CsAlTe<sub>2</sub> [No. 5]
functional: GGA-PBEsol
volume per atom: 46 Å3/atom

Pb<sub>4</sub>CdTe<sub>5</sub> [No. 139]
functional: optB88-vdW
enthalpy of formation: -0.5 eV atom⁻¹

Ag<sub>2</sub>CdSnBr<sub>6</sub> [No. 146]
functional: GW (G0W0 from r2SCAN)
calculated energy gap: 3.3 eV

Cs<sub>2</sub>RbTlCl<sub>4</sub> [No. 139], -2% [001] uniaxial strain
functional: r2SCAN meta-GGA
lowest Γ-point phonon frequency excluding acoustic modes (imaginary reported as negative): -54.26 cm⁻¹

CaIn<sub>3</sub>Zn [No. 107]
functional: SevenNet-0 (machine-learned potential)
enthalpy of formation: -0.3 eV atom⁻¹

ZrAuF<sub>6</sub> [No. 2]
functional: rVV10
enthalpy of formation: -2.7 eV atom⁻¹

Ga<sub>3</sub>Al<sub>3</sub>P<sub>2</sub>Sb<sub>4</sub> [No. 156]
functional: optPBE-vdW
enthalpy of formation: -0.2 eV atom⁻¹

MgSc<sub>2</sub>SnO<sub>6</sub> [No. 146], pressure: 12 GPa
functional: r2SCAN meta-GGA
low-frequency dielectric constant: 12